Simulation summary

Formula & Symmetry & Case & Functional & Remark & Result \\
\hline
single Ni atom on freestanding GaS monolayer with one S vacancy in the top S layer & - & - & r2SCAN+rVV10 & not checked against measurements; a trap on the path costs more to leave; from below, a trap on the path costs more to leave & through-sheet diffusion barrier from above, starting at the landing site 1.72 eV; activation energy for passing through the sheet from below, starting from the landing site 0.46 eV \\
Co & Fm-3m & isolated 0.49 nm thick (110) slab, 4 monolayers & PBEsol & not checked against measurements & energy per atom relative to the bulk crystal at 0 K 0.758 eV per atom; excess energy normalized by the nominal surface area at 0 K 2.87 J/m2 \\
c-[C(CH3)(NCH3)N(CH3)Si]* → SiC(CH3)(NCH3)2* on Ir(111) & - & - & r2SCAN+rVV10//rev-vdW-DF2 & the same calculation in rev-vdW-DF2 missed its lab check; only an estimate, as no saddle converged; further bonds break past the saddle; the top lies below the separated reactants or products & forward activation barrier from the adsorbed reactant 1.47 eV \\
F on O's site in amorphous In-Ga-Zn oxide (In:Ga:Zn = 1:3:6) & - & at an O site originally bonded to Ga at 1.85 Å, Zn at 1.96 Å, Zn at 2.05 Å, In at 2.63 Å & DD-PBE0 & a learned potential made the glass; not checked against measurements; one site in one model & (+1/-1) transition level below the conduction band 0.00 eV \\
C54-TiSi2(111) slab with one F atom substituted at the Ti site 1.0 Å below its Si-terminated surface & - & unit cell with a < b < c, F leaves the site during geometry optimization & rev-vdW-DF2 & this method missed its lab check on pure metals; the clean surface is partly reconstructed & incorporation energy of F in place of Ti (F supplied by gaseous HF minus ½ H2, displaced atom going to crystalline Ti) 1.32 eV; impurity segregation energy, E(this site) − E(same site type 4.7 Å deep) -2.99 eV \\
TiSi(210) surface reaction CH3Cl* → CH3* + Cl* (Si-terminated slab, cell edges b < c < a) & - & - & harmonic transition-state theory on RPBE//rev-vdW-DF2 & - & 200 °C forward rate constant, log10(k/s⁻¹) 1.9; 300 °C forward rate constant, log10(k/s⁻¹) 3.8; 400 °C forward rate constant, log10(k/s⁻¹) 5.2; log10 of the site-normalized backward rate constant in s⁻¹ at unit coverages, 300 °C -4.2; log10 of the reactive uptake coefficient per gas-surface collision at T = 300 °C -10.6 \\
gaseous SiPh⁺ & - & singlet, cation of: phenylsilicon & ωB97X-D3(BJ) & - & Hirshfeld charge q(Si) 0.68 e; Hirshfeld charge on the phenyl ligand 0.32 e \\
tungsten silicide WSi2 & I4/mmm & vacancy-assisted lanthanum migration, Si-site substitutional–vacancy pair, vacancy also on the Si site & PBEsol on r2SCAN geometries & not checked against measurements; may not be converged with the cell's size & solute–vacancy binding energy (positive = attractive) 2.54 eV \\
substrate-free brookite-type TiO2 film ((210) orientation, 2 cation layers) & - & clean slab, indexed to a 9.2 × 5.4 × 5.1 Å bulk cell & PBEsol on r2SCAN+rVV10 geometries & not checked against measurements & surface energy (mean of both faces) 0.68 J/m2; magnitude of the vacuum-level offset between the two faces 0.00 eV \\
methylated a-SiO2 (SiOCH model) with 2.8 Si-CH3 and 1.4 OH per nm² & - & reaction O-H* + APTES → O-Si(OEt)2(C3H8N)* + EtOH (APTES = (3-aminopropyl)triethoxysilane), supercell area of 1.45 nm² & HSE06-D3(BJ)//r2SCAN+rVV10 & not checked against measurements; one patch of a glass that a learned potential made; the slab may have a lower form & energy of the adsorbed products relative to the separated reactants -1.16 eV; energy of the separated products relative to the separated reactants -0.62 eV; energy of the separated products relative to the separated reactants, with surface annealing -1.02 eV; byproduct desorption energy, E_des 0.54 eV \\
Si & - & pair made of a substitutional gallium atom and a substitutional zinc atom, charge 0, spin 1/2, about Cs symmetry, nucleus: Si with 4 Si at 2.35 to 2.36 Å, 3.8 Å from the atom with the most spin, mean of 2 alike & HSE06 & probably depends on the cell's size & Voronoi atomic spin population ρ 0.026 electrons; s-orbital spin population in the atom's PAW sphere 0.001 electrons; atomic p spin population ρ_p (PAW sphere) 0.011 electrons; atomic d spin population ρ_d (PAW sphere) 0.001 electrons \\
Σ59 (553)[1-10] symmetric tilt grain boundary in CsCl-type RuAl & - & - & r2SCAN & not checked against measurements & interfacial work of separation 4.17 J/m2 \\
O_i in amorphous InGaZnO4 with a low mass density of 5.53 g/cm³ & - & at a site where it rests at charge 0 as a peroxide ion, with O bonded to Ga at 1.91 Å, Zn at 2.02 Å, and O bonded to Zn at 1.90 Å, In at 2.20 Å, Fermi level at the conduction band minimum, against ½O2 & DD-PBE0 & a learned potential made the glass; not checked against measurements, and a related check on crystals missed; a single hole may be bound too weakly; one site in one model; includes a lasting rearrangement of the glass; a lower form of another sort isn't counted & formation energy in charge state -1 -0.11 eV \\
2×1-reconstructed Si(001) with rebonded SB steps, otherwise H-terminated & - & reaction Si2H6(g) → Si2H5* + H* (dissociative adsorption) at two neighbouring rebonded atoms at a step's foot (bare Ge and bare Ge), surface supercell of 4.73 nm² & r2SCAN+rVV10 & - & R(Si-Ge) in the transition-state geometry, new bond 3.00 Å; R(H-Ge) in the transition-state geometry, new bond 1.88 Å; R(Si-H) in the transition-state geometry, bond broken 1.63 Å; lower bound on the size of the imaginary frequency along the reaction coordinate at the TS 76 cm^-1 \\
NH2(ads) → NH(ads) + H(ads) on Ni-terminated δ-Ni2Si(100) (axes b < a < c) & - & - & harmonic transition-state theory on r2SCAN+rVV10//rev-vdW-DF2 & the same calculation in rev-vdW-DF2 missed its lab check on barriers & 200 °C forward rate constant, log10(k/s⁻¹) -2.6; 300 °C forward rate constant, log10(k/s⁻¹) 0.2; 400 °C forward rate constant, log10(k/s⁻¹) 2.1; log10 of the site-normalized backward rate constant in s⁻¹ at unit coverages, 300 °C 4.6 \\
titanium copper silicide TiCuSi & Pnma & short axis b, intermediate axis a, long axis c & r2SCAN & - & unit-cell edge length a 6.172 Å; cell length b 3.728 Å; lattice constant c 7.085 Å \\